When InGaAsSb [No. 156] is calculated with DFT-PBEsol, the atomic volume is 28.5 A^3/atom.

When cesium sodium lanthanum chloride [No. 123] (pressurized to 4 GPa) is calculated with DFT-PBEsol, the atomic volume is 28.6 A^3/atom.